| Formula | Symmetry | Method | Volume scaling exponent of the magnetic moment | Bulk modulus B [GPa] |
|---|---|---|---|---|
| tetragonal Ba5 Ge2 In1 | I4/mcm, tetragonal | r2SCAN | 0.88 | 22.7 |